Computed values

With HSE06, we obtain for an O-vacancy defect near the SiO2–4H-SiC(1-100) interface (2.0 Å into the amorphous SiO2 from interface 1, at a site bonded to 2 Si, Fermi level at the VBM of 4H-SiC, against O2 molecules) (remark: one site in one model; a nearby site is lower; a lower state of another sort isn't counted; not checked against measurements) a defect formation energy in charge state 0 of 5.18 eV and a defect formation energy in charge state -2 of 13.02 eV.
Calculations on the CHOH adsorbate on Ir(211) precovered with acetylacetonate (acac) at an areal density of 1.6 nm⁻² (1.82 nm² cell, acac: acetylacetonate) with rev-vdW-DF2 (remark: this method missed its lab check on clean surfaces; the layer has a lower arrangement that the search missed; the search may have missed a lower arrangement of the layer) yield a ΔE_f (vs. CH4(g), H2O(g), H2(g)) of 0.45 eV.
With rev-vdW-DF2, we obtain for adsorbed SiHSiH on Rh(100) (remark: this method missed its lab check; an adsorbate has partly split) a formation energy (reference species: SiH4(g), H2(g)) of -5.07 eV.
Calculations on SiH3SiH2SiH2 on the Si-terminated tetragonal MoSi2(112) surface at an initial F coverage of 14.5 atoms/nm² (cell cross-section 1.24 nm^2) with RPBE//rev-vdW-DF2 (remark: the same calculation in rev-vdW-DF2 missed its lab check on clean surfaces; the surface itself rearranges; the layer rearranges into a higher form than its reference, and a lower one may exist; the layer has a lower arrangement that the search missed; may include a further rebuilding of the surface) yield a formation energy (reference species: SiH4(g), H2(g)) of 1.37 eV and a change in adsorption energy relative to the clean surface (positive = weaker binding) of 1.56 eV.
Calculations on Al2O3/Al0.25Ga0.75N(0001) with N_O near the interface (1.1 Å into the amorphous Al2O3 from interface 2, the N face, (000-1), of Al0.25Ga0.75N against Al2O3, at a site bonded to 3 Al, Fermi level at the VBM of Al0.25Ga0.75N, against N2 molecules and O2 molecules) with HSE06 (remark: one site in one model; not checked against measurements) yield a defect formation energy in charge state +1 of 3.83 eV, a defect formation energy in charge state 0 of 4.77 eV and a defect formation energy in charge state -1 of 6.92 eV.
With RPBE//rev-vdW-DF2, we obtain for Zr(cyclo[CCHCHCHCH]) adsorbed on Al-terminated D023-ZrAl3(110) (remark: the same calculation in rev-vdW-DF2 missed its lab check) a formation energy referenced to solid Zr and gas-phase CH4 and H2 of 5.38 eV.
With r²SCAN, we obtain for an interstitial O atom near the interface of a Si4O5N2 layer on Si(001) (interface 1, 0.1 Å deep in a-Si4O5N2, charge 0 with 2 Si neighbours, charge -2 with 2 Si neighbours, Fermi energy at the silicon valence-band top, O2-molecule reservoir) (remark: one site in one model; not checked against measurements) a defect formation energy in charge state 0 of -4.03 eV.
With HSE06, we obtain for H interstitial in the interfacial region of amorphous SiO2 on the (-201) surface of β-Ga2O3 (0.1 Å into the β-Ga2O3 from interface 2, bonded to 1 O at charge +1, bonded to 1 Ga at charge -1, Fermi level at the VBM of β-Ga2O3, against H2 molecules) (remark: one site in one model; not checked against measurements) a defect formation energy in charge state +1 of -4.22 eV.
Calculations on H interstitial in the interfacial region of amorphous Al2O3 on the (-201) surface of β-Ga2O3 (4.7 Å into the amorphous Al2O3 from interface 1, bonded to 1 O at charge +1, bonded to 2 Al at charge -1, Fermi level at the VBM of β-Ga2O3, against H2 molecules) with HSE06 (remark: one site in one model; its depth differs with its charge; not checked against measurements) yield a defect formation energy in charge state +1 of -3.99 eV.
Calculations on Cu(CH3C(O)CHC(CH2)O) adsorbed on Al/Cu-terminated η2-CuAl(001) (axes b < c < a) with RPBE//rev-vdW-DF2 (remark: the same calculation in rev-vdW-DF2 missed its lab check) yield a reaction energy to form it from solid copper and gaseous CH4, H2O and H2 of 5.37 eV.
With RPBE//rev-vdW-DF2, we obtain for Ru(CH3C(CH2)CH3)Cl3 adsorbed on Al/Ru-terminated RuAl(110) (remark: the same calculation in rev-vdW-DF2 missed its lab check) a reaction energy to form it from solid ruthenium and gaseous CH4, HCl and H2 of 2.56 eV.
Calculations on interstitial O near the a-ZrO2/a-Al2O3 interface (5.3 Å into the amorphous ZrO2 from interface 1, bonded to 1 O + 2 Zr at charge +2, bonded to 3 Zr at charge -2, Fermi level at the VBM of amorphous ZrO2, against O2 molecules) with r²SCAN (remark: one site in one model; the defect moves or rebonds away from this site; not checked against measurements) yield a defect formation energy in charge state +2 of -0.15 eV.